Simulation summary

r2SCAN+rVV10 run on clean molybdenum (110) surface, reaction MoO2Cl2 → MoO2Cl* + Cl* at a full inhibitor layer of 1,3-dimethylimidazol-2-ylidene (bound by IMe → C5H7N2* + ½ H2; 2.6 per nm²), in-plane cell area 1.54 nm² (remark: an unconfirmed saddle; the inhibitors move aside, over an unknown barrier) finished: d_short(Mo-Cl) of the reacting pairs at the TS = 2.52 Å, max of the two reacting Mo-Cl distances at the TS = 2.96 Å
r2SCAN+rVV10 run on clean tungsten (110) surface, reaction MoCl5 → MoCl4* + Cl* at a full inhibitor layer of butylamine (bound by BuNH2 → C4H10N* + ½ H2; 6.1 per nm²), less one molecule per cell,, in-plane cell area 1.48 nm² (remark: other bonds change too; the inhibitors move aside, over an unknown barrier) finished: r‡(Mo–Cl) for the reacting atoms = 3.31 Å, r‡(Mo–W) for the reacting atoms = 2.66 Å, r‡(Cl–W) for the reacting atoms = 2.45 Å